Simulation summary

r2SCAN predicts that interstitial Si in wurtzite InN [P63mc] has a nearest-neighbour Si–N distance, charge state +4 of 1.76 Å.
optB88-vdW//rev-vdW-DF2 predicts that CC(O)CHC(C)O* → CC(O)CHCO* + C* on Mo(111) (remark: the same calculation in rev-vdW-DF2 missed its lab check) has an E_TS − E_IS, with the adsorbed reactant as initial state of 1.03 eV.
HISS predicts that O at an interstitial site in amorphous In-Ga oxide (In:Ga = 1:2 at. ratio) (at a site where it rests at charge 0 as a peroxide ion, with O bonded to Ga at 1.95 Å, In at 2.25 Å, and O bonded to Ga at 1.97 Å, In at 2.30 Å, Fermi level at the conduction band minimum, against ½O2) (remark: a learned potential made the glass; not checked against measurements, and a related check on crystals missed; one site in one model) has a formation energy in charge state 0 of 0.87 eV.
CCSD(T)//ωB97X-D3(BJ) gives gaseous LaF2 (name: lanthanum difluoride) a VIE of 5.80 eV and an adiabatic ionization potential of 5.63 eV.
transition-state theory on r2SCAN+rVV10 predicts that the reaction SiPh(OMe)3 → C9H13O3Si* + H* (by C-H scission, with the H going to the surface's N; SiPh(OMe)3 = trimethoxy(phenyl)silane) on pristine (100) surface of TiN (1.16 nm² cell, gas at 10 Pa) (remark: this method missed its lab check on sticking probabilities; crowded by its periodic images; with estimated vibrations) has a log10(A / s⁻¹) for the reaction from the adsorbed state at 250 °C of 13.5 and a log10[k(250 °C)/s⁻¹] for the adsorbed precursor state reacting of 1.0.
HSE06 predicts that tetragonal AsPd5Tl [P4/mmm, no. 123] (r2SCAN structure) has an average carrier speed at the Fermi level of 8.22 ×10⁵ m/s.
r2SCAN gives an O atom (bonded to 4 In; 2.87 Å from the defect) at an O vacancy holding two H (charge +2; as one H on metal and a hydroxyl; the missing O was bonded to 3 In and 1 Ga; nearest metals Ga at 1.7 Å, In at 2.3 Å, In at 2.6 Å, In at 2.9 Å and In at 3.3 Å) in a-InGaZnO (In:Ga:Zn = 3:1:1) (remark: such values missed their lab check; a learned potential made the glass) a ¹⁷O quadrupolar coupling constant C_Q of 3.40 MHz and a quadrupolar asymmetry parameter η_Q of 0.87.
r2SCAN+rVV10 predicts that HfCp(NMe2)3 adsorbed on bare NiSi(010), in the setting Pnma, whose b is the shortest axis (coverage 0.44 per nm², intact) (remark: the thin slab distorts; the surface is metastable, as it has a lower form) has a net atoms-in-molecules (Bader) charge on the adsorbate of -0.07 e and an adsorption-induced work function change of -1.14 eV.
HSE06 gives rhombohedral Ca2GePd3 [R-3m, no. 166] (remark: not checked against measurements) a Sharvin conductance per unit area through the (0001) plane of 0.350 ×10¹⁵ S/m², a Sharvin conductance per unit area through the (10-10) plane of 0.238 ×10¹⁵ S/m², a Sharvin conductance per unit area through the (11-20) plane of 0.239 ×10¹⁵ S/m², a Sharvin conductance per unit area through the (10-11) plane of 0.252 ×10¹⁵ S/m² and an average Sharvin conductance per unit area over all plane orientations of 0.284 ×10¹⁵ S/m².
r2SCAN gives B at the Σ13 (31-40) symmetric tilt grain boundary about [0001] in hcp Ru (most stable site, one solute atom per 0.83 nm²) a shortest B-Ru distance from the solute of 2.01 Å, an atoms-in-molecules (AIM) charge of the B solute atom of -0.08 e and a Voronoi volume V_V of solute B of 10.1 Å³.
HSE06 gives N on O's site with added F near the interface of amorphous Al2O3 on amorphous InGaZnO4 (0.2 Å into the amorphous InGaZnO4 from interface 1) (remark: one site in one model; includes a wider rearrangement of the stack; its depth differs with its charge; not checked against measurements) a passivation energy with respect to molecular F2 for E_F at midgap of amorphous InGaZnO4 (exothermic < 0) of -4.44 eV and a ΔE_pass for HF → passivated defect + 1/2 H2, E_F at midgap of a-InGaZnO4 (negative = exothermic) of -1.54 eV.
HSE06 on r2SCAN geometries predicts that the nearest metal to an H on metal at an O vacancy holding two H (charge +2) in glassy InGaZnO4 (remark: such values missed their lab check, which had only other elements; a learned potential made the glass; some sites aren't minima in HSE06) has a ¹¹⁵In C_Q magnitude (mean of 4 In sites) of 326 MHz, a lowest absolute value of C_Q(¹¹⁵In) across 4 sites occupied by indium of 142 MHz, a ¹¹⁵In nuclear quadrupole coupling constant C_Q (absolute value, maximum over 4 indium sites) of 554 MHz and a 1σ scatter of absolute ¹¹⁵In C_Q values over 4 sites occupied by In of 201 MHz.